## orthorhombic Y3AsS2 (Immm), (100) surface, 7.9 Å film
r2SCAN+rVV10 results
DOS within ~0.2 eV of E_F: 0.466 states/eV per atom

## La3Fe2N3P2 (I4/mmm), (100) surface, 3.8 Å film
HISS results
computed VBM–CBM gap: 0.00 eV

## ScPdIn5 (P4/mmm), Ta substituting for Sc, 1 in 4
WC results
DOS within ~0.4 eV of E_F: 0.468 states/eV per atom

## cubic Fe (elemental iron) (Fm-3m), (001) surface, 10.2 Å film
LDA results
remark: doubtful: it includes the strain energy of another functional's geometry
surface formation energy: 4.34 J/m^2
experimental value: Fe (Im-3m): mean surface energy 2.1 J/m² (generally measured just below the melting point)

## Mg2Ni3In (P63/mmc), (11-20) surface, 7.6 Å film
HSE12s results
E_vac − E_F: 3.76 eV

## monoclinic Mg4CuIn (C2/c)
MACE-MPA-0 (machine-learned potential) results
bulk modulus: 39 GPa

## rhombohedral Sc2Te3 (scandium sesquitelluride) (R-3), (11-20) surface, 14.1 Å film
HSEsol results
conduction band minimum below the vacuum level: 4.77 eV

## Mn4NiPd5Cu2 (I4/mmm)
r2SCAN results
remark: doubtful: the cell and its end members may not have kept one structure
Mn2Pd3Cu–Mn2Ni3Cu mixing energy (P4/mmm endmembers as reference): 17.58 meV/atom

## SrAu2Ge2 (P4/nmm), (110) surface, 4.4 Å film
r2SCAN results
remark: doubtful
DOS within ~0.2 eV of E_F: 0.409 states/eV per atom

## In3Ga2PAs4 (Cm)
HSE06 results
lattice parameter a: 13.81 Å
unit cell dimension b: 4.166 Å
c lattice constant: 10.21 Å
ρ: 5.285 g cm⁻³
mean nearest-neighbor separation: 2.482 Å
lattice angle β of the conventional cell: 119.4 °

## orthorhombic Mg8Pd2Sn3 (Cmmm)
r2SCAN results
lattice parameter a: 8.819 Å
unit cell dimension b: 13.71 Å
c lattice constant: 4.783 Å

## rhombohedral Ti3Nb2Al2C3 (R-3m), neutral niobium vacancy defect, 40-atom cell
v2-sregTM results
DOS within ~0.4 eV of E_F: 0.403 states/eV per atom

## CaAuAgIn (F-43m)
optB88-vdW results
DOS within ~0.2 eV of E_F: 0.400 states/eV per atom
mean Fermi speed: 8.671 10⁵ m/s

## breyite (monocalcium silicate) (P-1), bismuth dopant on a silicon site (site 1 of 3), 1 in 6
LDA results
remark: doubtful: it includes the strain energy of another functional's geometry
ΔE_sub: 7.77 eV

## Ba2Sr2Zn (I4/mmm)
r2SCAN+SOC results
remark: doubtful: it includes the strain energy of another functional's geometry
heat of formation: -0.08 eV atom⁻¹

## tetragonal Ir5Ge7 (I4mm), neutral germanium vacancy defect (5-fold site), 36-atom cell, Ge-rich
rev-vdW-DF2 results
remark: doubtful: it includes the strain energy of another functional's geometry
defect formation enthalpy ΔH_f: 2.41 eV